{"formula": "ordered Hf1.5Zr0.5S", "sg": "P-3m1", "xc": "DFT-LDA", "remark": "doubtful: it includes the strain energy of another functional's geometry", "energy relative to the composition-weighted average of Zr2S and Hf2S in their P-3m1 forms [meV per atom]": 6.146}